Q: What does r²SCAN give for Hf2CuGe2 (space group C2/m)?
A: The C11 is 246 GPa, the C12 is 111 GPa, the C13 is 70.9 GPa, the C22 is 226 GPa, the C23 is 124 GPa and the C33 is 258 GPa.

Q: What does r²SCAN give for In6Sc5Y (space group Immm)?
A: The C11 is 126 GPa, the C12 is 52.2 GPa, the C13 is 27.7 GPa, the C22 is 108 GPa, the C23 is 52.0 GPa and the C33 is 125 GPa.

Task: estimate the r2SCAN+rVV10 result for Rb2S5 (space group P2_12_12_1).
Answer: C11 28.1 GPa, C12 10.0 GPa, C13 9.8 GPa, C22 36.4 GPa, C23 9.1 GPa and C33 26.0 GPa

Task: estimate the r²SCAN result for YTaGe (space group P4/nmm).
Answer: C11 172 GPa, C12 127 GPa, C13 57.5 GPa, C33 189 GPa, C44 70.7 GPa and C66 120 GPa

Task: estimate the r²SCAN result for In4IrPtSc2 (space group Amm2).
Answer: C44 37.6 GPa, C55 50.2 GPa and C66 72.4 GPa

Q: What does r²SCAN give for HfNb2P (space group Cmcm)?
A: The C44 is 110 GPa, the C55 is 117 GPa and the C66 is 86.8 GPa.

Task: estimate the r²SCAN result for pyrochlore O7Ru2Sm2.
Answer: C11 323 GPa, C12 147 GPa and C44 93.0 GPa

Q: What does r2SCAN+U give for Ca6MoO8 (space group I4/mmm)?
A: The C11 is 219 GPa, the C12 is 64.0 GPa, the C13 is 57.4 GPa, the C33 is 205 GPa, the C44 is 64.3 GPa and the C66 is 79.3 GPa.

Task: estimate the r²SCAN result for Al3Nb12Pd (space group Pmmm).
Answer: C44 51.7 GPa, C55 55.2 GPa and C66 47.7 GPa

Q: What does r2SCAN+rVV10 give for AgNb2Te4 (space group Pm)?
A: The C46 is -0.4 GPa.

Q: What does r²SCAN give for Ca3Cu2In3 (space group C2/m)?
A: The C44 is 29.0 GPa, the C55 is 16.0 GPa, the C66 is 42.2 GPa, the C15 is 1.3 GPa, the C25 is -0.7 GPa and the C35 is -2.4 GPa.

Task: estimate the r²SCAN result for Ta8Pt (space group I4/mmm).
Answer: C11 328 GPa, C12 163 GPa, C13 171 GPa, C33 305 GPa, C44 83.2 GPa and C66 94.4 GPa